Simulation summary

LDA predicts that AgPO3 (silver metaphosphate) [R3m] has a conduction-band effective mass of 0.43 m_e.

GGA-PBE gives BaCaTi2O6 [Amm2] (under biaxial strain of -1% in the (001) plane) a conduction-band effective mass of 0.78 m_e.

RPBE gives B3AlN2P2 [P3m1] (remark: doubtful) a conduction-band effective mass of 0.43 m_e.

GGA-PBEsol gives titanium dioxide(B) [C2/m] ([010] axis strained uniaxially by -3%) a conduction-band effective mass of 1.93 m_e. Measurements on unstrained TiO2 (anatase, I41/amd) find an electron mass of 1 m_e (single crystal).

optB88-vdW gives Pb2TiHfO6 [Pmm2] (under biaxial strain of -2% in the (001) plane) (remark: doubtful) a conduction-band effective mass of 1.10 m_e.

LDA+U predicts that BaSrTi2O6 (BST50) [I4mm] has a conduction-band effective mass of 0.66 m_e.

PBEsol+D3 gives SnGe3O8 [Cmmm] (-4.5% uniaxial strain along [001]) a conduction-band effective mass of 0.22 m_e.

GGA-PBE predicts that InGa3AlN5 [Cm] ([100] axis strained uniaxially by +1%) has a conduction-band effective mass of 0.14 m_e.

rev-vdW-DF2 gives SnGeSe2 [Cmc2_1] (remark: doubtful: the gap is so narrow that the bands may be inverted) a conduction-band effective mass of 0.22 m_e.

PBEsol+U predicts that MgHgZnTe3 [Imm2] has a conduction-band effective mass of 0.07 m_e.

GFN1-xTB (tight binding) gives GeSi2N4 [Pm] (at 1.5 GPa) a conduction-band effective mass of 0.90 m_e.

r²SCAN predicts that PbHgS2 [P3m1] (fixed PbCdS2 cell) has a conduction-band effective mass of 0.21 m_e.

WC predicts that SrCaTi2O6 [I-42m] (+1.6% biaxial strain in the (001) plane) (remark: doubtful) has a conduction-band effective mass of 1.40 m_e.

r²SCAN predicts that Sc2InGaO6 [P1] (ordered, space group P1, 57% unlike pairs) has a conduction-band effective mass of 0.42 m_e.

GGA-PBEsol gives YLuO3 [R3c] (-0.75% uniaxial strain along [11-20]) a conduction-band effective mass of 0.44 m_e.

revTPSS predicts that Y2In3AlN6 [Cm] has a conduction-band effective mass of 0.08 m_e.

GGA-PBE predicts that GeZrO4 [Cmmm] has a conduction-band effective mass of 0.38 m_e.

SCAN gives TiSnSi2O8 [P-4m2] a conduction-band effective mass of 1.09 m_e.

GGA-PBE gives WMoO6 [Cmm2] (at 9 GPa) (remark: doubtful) a conduction-band effective mass of 0.37 m_e.

r²SCAN gives Mg3ZnS4 [C2/m] a conduction-band effective mass of 0.35 m_e.

LDA predicts that K2SeBr6 [Fm-3m] has a conduction-band effective mass of 0.25 m_e.

r²SCAN gives CaCO3 (calcium carbonate) [Pnma] (+2.4% biaxial strain in (001), no Poisson relaxation) a conduction-band effective mass of 1.35 m_e.

GGA-PBE gives La2ScAlO6 [I4/m] (-0.8% biaxial strain in the (001) plane) a conduction-band effective mass of 0.66 m_e.

GGA-PBEsol gives Sc2Ga2SiO8 [C2/m] a conduction-band effective mass of 0.46 m_e.